DFT results

According to vdW-DF3-opt2, a slab cut parallel to the (101) plane of Mg3Zr4 (about 9 Å thick ({771} on the underlying cubic axes)) has a vacuum work function of 3.63 eV.
According to MACE-MPA-0 (machine-learned potential), Rb2MnHgCl6 (Fm-3m, No. 225) (remark: not the ground state) has a formation energy of -1.43 eV per atom.
According to MS-PBEl, Ni on the Hf site in rocksalt hafnium carbide (1 in 16) (remark: doubtful: it includes the strain energy of another functional's geometry) has a substitution energy of 5.76 eV.
According to HSE06+D3(BJ), a sheet of HfTaSe (P4/nmm) (1 layer) has a computed band gap of 0.00 eV.
At the r2SCAN level, the (11-20) surface of ScAgGa (P63/mmc) (8.9 Å film) shows a vacuum work function of 4.17 eV.
According to PBEsol+D4, a (1 0 0)-oriented high-pressure uranium trioxide surface (13.0 Å film) has a valence band maximum below the vacuum level of 6.82 eV.
According to BEEF-vdW, a (1 1 0)-oriented MnCu2Ga surface (Fm-3m, No. 225) (6.2 Å film) (remark: doubtful: it includes the strain energy of another functional's geometry) has a surface formation energy of 1.22 J/m2.
According to PBEsol, As on the vanadium site in VPt3 (Pm-3m, No. 221) (12.5% As) has a D(E) averaged from about 0.4 eV below to about 0.4 eV above EF of 1.039 states/eV per atom, a spin polarisation near the Fermi level of 50.74 %, a total spin magnetic moment of the cell of 8.546 Bohr magnetons and a largest local spin magnetic moment μ_spin of 1.347 Bohr magnetons.